DFT results

A neutral Se antisite on the Fe site in FeSeO<sub>3</sub>F (#14) (calculated in a cell of 48 atoms) was studied in DFT-r2SCAN (remark: not the ground state), where its average outward movement of the atoms coordinating the defect site equals 0.051 Å and its maximum host-atom displacement Δr<sub>max</sub> equals 0.386 Å.